First-principles data

| formula | space group | case | functional | remark | result |
|---|---|---|---|---|---|
| diamond cubic Si | Fd-3m | Mo on Si's site, charge -1, spin 1/2, about D2d symmetry, nucleus: Si with 3 Si at 2.35 to 2.36 Å and 1 Mo at 2.41 Å, 2.41 Å from the atom with the most spin, mean of 4 alike | DD-PBE0 on HSE06 geometries | - | Voronoi spin population of the atom 0.008 electrons |
| 4H-SiC | P63mc | Mn on Si's site, 4H polytype, charge 0, spin 3/2, on the hexagonal site of Si, about C3v symmetry, nucleus: Si with 4 C at 1.85 to 1.89 Å, 3.09 Å from the atom with the most spin, mean of 3 alike | r²SCAN on HSE06 geometries | may be spin-contaminated | Voronoi spin population of the atom 0.014 electrons |
| beta-Si3N4 | P63/m | Si on N's site next to a vacancy of N, charge +1, spin 1/2, on the N site with 3 Si at a mean 1.73 Å and the N site with 3 Si at a mean 1.74 Å, about C1 symmetry, nucleus: Si with 4 N at 1.72 to 1.73 Å, 2.9 Å from the atom with the most spin | HSE06 | - | Voronoi spin population of the atom 0.011 electrons; s contribution to the site's PAW-sphere spin magnetisation 0.003 electrons; integrated p spin density inside the atomic PAW sphere 0.005 electrons; d-projected spin magnetization within the atom's PAW sphere 0.002 electrons |
| low quartz (silica) | - | interstitial platinum atom (Ptᵢ), charge -1, spin 1/2, about C1 symmetry, nucleus: Pt with 1 Si at 2.20 Å and 2 O at 2.34 to 2.35 Å, part of the defect and with the most spin | PBEsol on HSE06 geometries | this charge is never the stable one | Voronoi spin population of the atom 0.514 electrons |
| baddeleyite-type hafnia | - | carbon–hydrogen complex (C_O–Hᵢ), charge 0, spin 1/2, on the O site with 3 Hf at a mean 2.08 Å, about C1 symmetry, nucleus: Hf with 6 O at 2.08 to 2.21 Å, 1 C at 2.18 Å and 1 H at 2.24 Å, 2.18 Å from the atom with the most spin | r²SCAN on HSE06 geometries | this charge is never the stable one | Voronoi spin population of the atom 0.013 electrons |